| Formula | Case | Method | Shortest N(adsorbate)-Ru(surface) bond length [Å] | Shortest Hf(adsorbate)-O(surface) bond length [Å] | Shortest H(adsorbate)-Ru(surface) bond length [Å] | Largest-magnitude change in Hf-N bond length on adsorption (signed) [Å] | Largest-magnitude change in C-H bond length on adsorption (signed) [Å] | Largest-magnitude change in C-N bond length on adsorption (signed) [Å] |
|---|---|---|---|---|---|---|---|---|
| Hf(NEtMe)4 adsorbed on Ru(0001), with a quarter layer of O in hcp hollows (2×2) | associative (non-dissociative) adsorption at 0.57 nm⁻² | r²SCAN+rVV10 | 2.25 | 2.10 | 1.94 | 0.196 | 0.041 | 0.035 |